Calculated properties

## tetragonal ordered Mg₀.₄Zn₀.₆Te (I-4m2), [110] axis strained uniaxially by +0.75%
LDA results
V/N: 29.8 Å³/atom

## Zn5AgSi (P4/mmm)
HISS results
V/N: 16.0 Å³/atom